DFT results

sulfuric anhydride in No. 14, vanadium incorporated on the S sublattice, 1 in 8 / r2SCAN+D3(BJ) / lattice constant a: 6.144 angstrom / unit cell dimension b: 4.149 angstrom / c-axis length: 8.879 angstrom / ⟨d⟩ from the doped site to its 2 NNs: 1.634 angstrom / atomic volume change ΔΩ/Ω$_0$: 2.764 %
dibarium titanate in No. 14, Cs incorporated on the Ba sublattice (6-fold site), 1 in 8 / GGA-PBEsol / energy of substitution: 4.46 eV